Calculated properties

Compound; Case; Theory; Remark; Result
a-SiO2 with a surface OH coverage of 4.1 per nm²; inhibitor layer of FC6H4NH2 (bound by FC6H4NH2 + OH* → C6H5NF* + H2O), 1.45 nm² cell; optB88-vdW//r2SCAN+rVV10; "r2SCAN+rVV10 missed its lab check on layers' densities and losses; one patch of a glass that a learned potential made; the slab has a lower form; this layer may not form"; "reaction energy per added molecule from 0 to 0.7 per nm² -0.16 eV; reaction energy per added molecule from 0.7 to 1.4 per nm² 0.00 eV; reaction energy per added molecule from 1.4 to 2.1 per nm² -0.05 eV; reaction energy per added molecule from 2.1 to 2.8 per nm² 0.17 eV"
F-atom loss on electron ionization of gaseous BF2(OH) (products: BF(OH)⁺ + F + 2 e⁻); -; B2GP-PLYP-D3(BJ)//ωB97X-D3(BJ); not checked against measurements; thermochemical reaction threshold ΔE(0 K) 14.79 eV
interstitial O in a non-crystalline In-Ga-Zn mixed oxide (In:Ga:Zn = 1:1:2 by moles of metal); charge -1, with O bonded to Zn at 1.97 Å, Zn at 1.97 Å, Zn at 2.08 Å, Zn at 2.42 Å; r²SCAN; a learned potential made the glass; atoms-in-molecules (AIM) charge on that oxygen atom -1.15 e
Ga-doped wurtzite AlN with Ga on 83.3% of cation sites; stress-free, one quasi-random Ga40Al8N48 cell, single domain; r2SCAN+rVV10; not checked against measurements; "elastic constant C11 371 GPa; elastic constant C12 137 GPa; elastic constant C13 99 GPa; elastic constant C33 405 GPa; elastic constant C44 100 GPa"